Simulation summary

P incorporated on the Hf sublattice in m-HfO2 (charge 0, spin 1/2, about C1 symmetry, nucleus: Hf with 7 O at 2.03 to 2.23 Å, 3.44 Å from the atom with the most spin) was studied in r2SCAN on HSE06 geometries (remark: this charge is never the stable one), where its Voronoi spin population of the atom equals 0.008 electrons.

Ag on a lattice site in Si-I (charge 0, spin 1/2, about Cs symmetry, nucleus: Ag with 4 Si at 2.45 to 2.48 Å, part of the defect, 2.47 Å from the atom with the most spin) was studied in r2SCAN on HSE06 geometries (remark: not the lowest state that a search found; not HSE06's ground state; may be spin-contaminated; sensitive to the k-mesh), where its Voronoi spin population of the atom equals 0.148 electrons.